Calculated properties

Formula	Symmetry	Method	Remark	Result
C6H12O6	P21	r2SCAN+rVV10 shifted to the HSE06 gap	-	direct absorption edge (α = 1 μm⁻¹) 7.57 eV; calculated excess of the optical onset over the energy gap 0.24 eV; direct absorption edge (α = 10 μm⁻¹) 8.40 eV; direct absorption coefficient at 589 nm 0.00 per μm; ideal solar conversion efficiency of a 0.5 micron thick PV cell without phonon-assisted absorption 0.0 %
cubic IrRhScZn	F-43m, cubic	DFT-r2SCAN	-	mean Sc Bader volume 9.1 Å3; mean Rh Bader volume 18.0 Å3; mean Ir Bader volume 21.2 Å3; mean Zn Bader volume 11.3 Å3
tetragonal Ag2CaF8	P4/mcc, tetragonal	DFT-r2SCAN	-	mean Bader effective charge Q_B of Ag 1.55 e; mean Bader effective charge Q_B of Ca 1.72 e; mean Bader effective charge Q_B of F -0.60 e
monoclinic NaO4Rb3Ti	P2_1/c, monoclinic	r2SCAN + spin-orbit coupling	-	SOC-induced valence-band spin splitting 0.00 meV; coefficient α of the SOC-induced valence-band spin splitting 0.00 eV Å; conduction band spin-splitting energy 0.00 meV; conduction band spin splitting parameter α_c 0.00 eV Å
cubic Cu2InMg	Fm-3m, cubic	DFT-r2SCAN	-	average volume per atom 15.6 Å^3/atom
rhombohedral IrRbS2	R-3m, rhombohedral	r2SCAN shifted to the HSE06 gap	-	static refractive index n(0) 2.72; electronic dielectric constant 7.42; refractive index at 589 nm 2.99; static electronic birefringence 0.511; birefringence at 589 nm 0.678; direct absorption edge (α = 1 μm⁻¹) 2.51 eV
cubic MgNiRhZn	F-43m, cubic	DFT-r2SCAN	-	bare intraband plasma frequency ħω_p 5.40 eV; lowest plasmon energy 15.45 eV; negative of the ratio of the real to the imaginary part of the permittivity at 633 nm 0.32; total solar absorptance of an opaque surface 39 %; visible transmittance T_vis at a film thickness of 10 nm 26 %; ⟨ε_2^inter⟩ (800–2500 nm) 26
C3H8N10O4	P-1	r2SCAN+rVV10	-	E above hull 493 meV atom⁻¹; E_coh per atom 4.12 eV atom⁻¹; theoretical density 1.81 g/cc
monoclinic PuRb2SmTe4	P2/m, monoclinic	r2SCAN+rVV10 shifted to the HSE06 gap	-	static refractive index n(0) 2.40; electronic dielectric constant 5.78; refractive index at 589 nm 2.68; static electronic birefringence 0.198; birefringence at 589 nm 0.399; direct absorption edge (α = 1 μm⁻¹) 2.03 eV
triclinic C4CaCo3O12	P1, triclinic	r2SCAN+U	-	shortest C–O bond length 1.28 angstrom; shortest Co–O bond length 2.05 angstrom; shortest Ca–O bond length 2.38 angstrom
monoclinic AsMgNaTe3	P2_1/m, monoclinic	r2SCAN+rVV10	-	average volume per atom 30.0 Å^3/atom
orthorhombic CuRbSe3Th	Cmcm, orthorhombic	r2SCAN+rVV10	-	E above hull 0.0 meV atom⁻¹; E_coh per atom 4.78 eV atom⁻¹; theoretical density 6.02 g/cc; formation energy per atom including spin-orbit coupling -1.538 eV atom⁻¹
La2PtAl6	P-3m1	DFT-r2SCAN	metallic, and in good metals electrons carry most of the heat	ratio of bulk to shear moduli (K/G) 2.46; speed of sound (longitudinal) 4.58 km/s; S-wave velocity V_S 2.35 km/s; average elastic wave velocity v_m 2.63 km/s; Debye temperature 286 K; glass limit of κ_lat 0.69 W m⁻¹ K⁻¹
orthorhombic PdPtY	Cmcm, orthorhombic	DFT-r2SCAN	-	spectral reflectance R(λ) at 450 nm 50 %; spectral reflectance R(λ) at 550 nm 46 %; spectral reflectance R(λ) at 633 nm 50 %; spectral reflectance R(λ) at 650 nm 52 %
tetragonal BaNiO4Y	I4mm, tetragonal	r2SCAN+U	-	real part of the dielectric function at 633 nm 2.7; ε_2 at 633 nm 2.0
Sc2SeS	R3m	DFT-r2SCAN	-	compression modulus 97 GPa
rhombohedral InNa4O8Tl3	R-3m, rhombohedral	DFT-r2SCAN	-	average volume per atom 13.2 Å^3/atom
tetragonal Cu5Sc4Zr	P4/mmm, tetragonal	DFT-r2SCAN	-	compression modulus 101 GPa
tetragonal MnMoTi2	P4/mmm, tetragonal	DFT-r2SCAN	-	average spin moment per Mn atom including induced moments 2.82 μB
Na2UO3(IO3)4	C2	DFT-r2SCAN	-	per-atom electron population of the occupied O(2p) states 4.8; occupied O 2p band center relative to the valence band maximum -2.09 eV
tetragonal Ga6PdSr	P4/mmm, tetragonal	DFT-r2SCAN	-	NN Ga–Ga separation 2.48 angstrom; shortest Pd–Ga bond length 2.58 angstrom; shortest Sr–Ga bond length 3.34 angstrom
tetragonal GaSbTi	P4/nmm, tetragonal	DFT-r2SCAN	-	unsigned on-site spin magnetic moment (Ti, w/ SOC) 0.41 μB; net spin magnetic moment including spin–orbit interaction 0.58 μB per formula unit
triclinic Cl8Cu2KTe	P-1, triclinic	r2SCAN+U+rVV10	-	ΔE_f -0.95 eV atom⁻¹
orthorhombic KO4SrV	P2_12_12_1, orthorhombic	DFT-r2SCAN	-	E above hull 0.0 meV atom⁻¹; E_coh per atom 5.55 eV atom⁻¹; theoretical density 3.72 g/cc
tetragonal AgAlI4	I-4, tetragonal	r2SCAN+rVV10	-	per-atom electron population of the occupied Ag(4d) states 9.9; occupied Ag 4d band center relative to the valence band maximum -2.48 eV; per-atom electron population of the occupied Al(3p) states 1.8; per-atom electron population of the occupied I(5p) states 5.3; occupied I 5p band center relative to the valence band maximum -1.72 eV
triclinic LaO20Zr9	P1, triclinic	DFT-r2SCAN	-	band gap pressure coefficient -1.3 meV/GPa; calculated bandgap volume deformation potential α_V 0.25 eV; K 197 GPa
tetragonal Al3Ru4Si	P4/mmm, tetragonal	DFT-r2SCAN	-	modulus of elasticity in shear 125 GPa; modulus of elasticity in tension 319 GPa; lateral contraction ratio ν 0.27; theoretical density 8.20 g/cc; K 236 GPa; universal anisotropy 0.01
orthorhombic AlGa5Mg6	Immm, orthorhombic	DFT-r2SCAN	-	width of the hyperbolic region 0.00 eV; ⟨ε_2^inter⟩ (800–2500 nm) 37
Cs2PmTbO4	P2/m	r2SCAN shifted to the HSE06 gap	4f levels left out	direct absorption edge (α = 1 μm⁻¹) 4.09 eV; calculated excess of the optical onset over the energy gap 0.22 eV; direct absorption edge (α = 10 μm⁻¹) 5.87 eV; direct absorption coefficient at 589 nm 0.00 per μm; ideal solar conversion efficiency of a 0.5 micron thick PV cell without phonon-assisted absorption 0.0 %
hexagonal AlB4Ta	P6/mmm, hexagonal	DFT-r2SCAN	-	lightness in the CIE L*a*b* color space 77; CIE a* 0.00; colour coordinate b* 0.00; CIELAB chroma 0.00
monoclinic H7N2O4PZn	P2_1/c, monoclinic	r2SCAN+rVV10	-	calculated bandgap 4.79 eV
tetragonal Ca4GaZn	P4/mmm, tetragonal	DFT-r2SCAN	-	calculated bandgap 0.00 eV